First-principles data

1. monoclinic O2Zr, pair made of substitutional Cl on the O site and substitutional Nb on the Zr site, charge 0, spin 1, on the O site with 3 Zr at a mean 2.09 Å, about C1 symmetry, nucleus: O with 3 Zr at 2.14 to 2.29 Å and 1 Nb at 2.23 Å, 2.23 Å from the atom with the most spin: DD-PBE0 on HSE06 geometries isotropic ¹⁷O hyperfine constant A_iso 0.93 MHz, A_dip(¹⁷O) (A∥ = A_iso + 2A_dip) 1.69 MHz, ¹⁷O NQCC -1.59 MHz, spin-up minus spin-down electron count in the atom's Voronoi cell 0.054 electrons
2. alpha-Al2O3 (space group #167), pair made of substitutional C on the O site and substitutional Zn on the Al site, charge 0, spin 1/2, about C1 symmetry, nucleus: O with 4 Al at 1.83 to 1.98 Å, 2.5 Å from the atom with the most spin: hybrid DFT (HSE06) (remark: this charge is never the stable one) isotropic ¹⁷O hyperfine constant A_iso -22.6 MHz, A_dip(¹⁷O) (A∥ = A_iso + 2A_dip) -9.23 MHz, ¹⁷O NQCC 2.63 MHz, nuclear quadrupole coupling asymmetry η 0.32, spin-up minus spin-down electron count in the atom's Voronoi cell 0.054 electrons, local s-channel spin population (PAW-sphere projection) 0.003 electrons
3. alpha-quartz GeO2, pair made of substitutional N on the O site and substitutional Y on the Ge site, charge 0, spin 1, about C1 symmetry, nucleus: O with 1 Ge at 1.70 Å and 1 Y at 2.08 Å, 2.91 Å from the atom with the most spin: r²SCAN on HSE06 geometries (remark: in a test radical the isotropic part was over 25% off the all-electron value) isotropic ¹⁷O hyperfine constant A_iso -5.30 MHz, A_dip(¹⁷O) (A∥ = A_iso + 2A_dip) -2.57 MHz
4. monoclinic HfO2 (space group #14), pair made of substitutional N on the O site and substitutional Ta on the Hf site, charge +1, spin 1/2, on the O site with 3 Hf at a mean 2.08 Å, about C1 symmetry, nucleus: O with 1 Ta at 1.94 Å and 2 Hf at 2.14 to 2.22 Å, 2.66 Å from the atom with the most spin: r²SCAN on HSE06 geometries (remark: this charge is never the stable one; in a test radical the isotropic part was over 25% off the all-electron value) isotropic ¹⁷O hyperfine constant A_iso -17.8 MHz, A_dip(¹⁷O) (A∥ = A_iso + 2A_dip) -10.9 MHz
5. cubic Y2O3 (space group Ia-3), Ca on Y's site next to Ca on Y's site, charge -1, spin 1/2, on the Y site with 6 O at a mean 2.28 Å and the Y site with 6 O at a mean 2.28 Å, about C1 symmetry, nucleus: O with 3 Y at 2.25 to 2.28 Å and 1 Ca at 2.31 Å, 2.93 Å from the atom with the most spin: hybrid DFT (HSE06) (remark: this charge is never the stable one) isotropic ¹⁷O hyperfine constant A_iso -7.18 MHz, A_dip(¹⁷O) (A∥ = A_iso + 2A_dip) -8.51 MHz, ¹⁷O NQCC -0.74 MHz, nuclear quadrupole coupling asymmetry η 0.82, spin-up minus spin-down electron count in the atom's Voronoi cell 0.048 electrons, local s-channel spin population (PAW-sphere projection) 0.001 electrons
6. cubic MgO (space group #225), pair made of substitutional Ti on the Mg site and a Mg monovacancy, charge +2, spin 1, about C2v symmetry, nucleus: O with 6 Mg at 2.07 to 2.13 Å, 2.96 Å from the atom with the most spin, mean of 2 alike: DD-PBE0 on HSE06 geometries (remark: HSE06, which gave the structure, may spread the hole too far) isotropic ¹⁷O hyperfine constant A_iso -0.82 MHz, A_dip(¹⁷O) (A∥ = A_iso + 2A_dip) -1.92 MHz, ¹⁷O NQCC -0.61 MHz, spin-up minus spin-down electron count in the atom's Voronoi cell 0.020 electrons
7. β-Ga2O3 (space group #12), pair made of substitutional Zn on the Ga site and an O monovacancy, charge 0, spin 1/2, on the O site with 3 Ga at a mean 1.91 Å and the Ga site with 6 O at a mean 2.00 Å, about C1 symmetry, nucleus: O with 3 Ga at 1.88 to 2.03 Å and 1 Zn at 2.16 Å, 4.27 Å from the atom with the most spin: r²SCAN on HSE06 geometries (remark: this charge is never the stable one; in a test radical the isotropic part was over 25% off the all-electron value) isotropic ¹⁷O hyperfine constant A_iso -19.2 MHz, A_dip(¹⁷O) (A∥ = A_iso + 2A_dip) -1.99 MHz
8. zircon (O4SiZr), pair made of substitutional N on the O site and substitutional Y on the Zr site, charge 0, spin 1, about Cs symmetry, nucleus: O with 1 Si at 1.62 Å, 1 Zr at 2.20 Å and 1 Y at 2.27 Å, 2.7 Å from the atom with the most spin: hybrid DFT (HSE06) isotropic ¹⁷O hyperfine constant A_iso -4.58 MHz, A_dip(¹⁷O) (A∥ = A_iso + 2A_dip) -1.55 MHz, ¹⁷O NQCC -2.96 MHz, nuclear quadrupole coupling asymmetry η 0.77, spin-up minus spin-down electron count in the atom's Voronoi cell 0.018 electrons, local s-channel spin population (PAW-sphere projection) 0.001 electrons
9. low quartz (O2Si), pair made of substitutional F on the O site and substitutional Hf on the Si site, charge 0, spin 1/2, about C1 symmetry, nucleus: O with 2 Si at 1.62 Å, 1.62 Å from the atom with the most spin, the higher in isotropic coupling's size of 2 such: DD-PBE0 on HSE06 geometries (remark: this charge is never the stable one) isotropic ¹⁷O hyperfine constant A_iso -70.8 MHz, A_dip(¹⁷O) (A∥ = A_iso + 2A_dip) -16.8 MHz, ¹⁷O NQCC -4.91 MHz, spin-up minus spin-down electron count in the atom's Voronoi cell 0.104 electrons
10. HfZrO4 (space group Pc), Y on Hf's site next to a vacancy of O, polar orthorhombic phase, Hf and Zr in alternate (001) planes, charge 0, spin 1/2, on the O site with 2 Hf and 1 Zr at a mean 2.11 Å, about C1 symmetry, nucleus: O with 2 Hf at 2.08 to 2.34 Å and 2 Zr at 2.17 to 2.22 Å, 2.22 Å from the atom with the most spin: PBEsol on HSE06 geometries isotropic ¹⁷O hyperfine constant A_iso -10.3 MHz, A_dip(¹⁷O) (A∥ = A_iso + 2A_dip) -4.02 MHz, spin-up minus spin-down electron count in the atom's Voronoi cell 0.067 electrons
11. rutile O2Sn, pair made of substitutional In on the Sn site and substitutional Sb on the Sn site, charge +1, spin 1/2, about Cs symmetry, nucleus: O with 2 Sn at 2.15 to 2.17 Å and 1 In at 2.28 Å, with the most spin: r²SCAN on HSE06 geometries (remark: in a test radical the isotropic part was over 25% off the all-electron value) isotropic ¹⁷O hyperfine constant A_iso -73.7 MHz, A_dip(¹⁷O) (A∥ = A_iso + 2A_dip) -95.6 MHz
12. wurtzite OZn (space group #186), substitutional Rh on the Zn site, charge +2, spin 1/2, about Cs symmetry, nucleus: O with 3 Zn at 2.02 to 2.03 Å and 1 Rh at 2.05 Å, 2.05 Å from the atom with the most spin: r²SCAN on HSE06 geometries (remark: in a test radical the isotropic part was over 25% off the all-electron value) isotropic ¹⁷O hyperfine constant A_iso -2.26 MHz, A_dip(¹⁷O) (A∥ = A_iso + 2A_dip) -1.95 MHz
13. rutile O2Ti (space group #136), substitutional Rh on the Ti site, charge 0, spin 1/2, about C2h symmetry, nucleus: O with 3 Ti at 1.94 to 1.98 Å, 4.08 Å from the atom with the most spin, mean of 4 alike, the higher in isotropic coupling's size of 2 such: PBEsol on HSE06 geometries isotropic ¹⁷O hyperfine constant A_iso -0.48 MHz, A_dip(¹⁷O) (A∥ = A_iso + 2A_dip) -0.97 MHz, ¹⁷O NQCC 1.02 MHz, spin-up minus spin-down electron count in the atom's Voronoi cell 0.006 electrons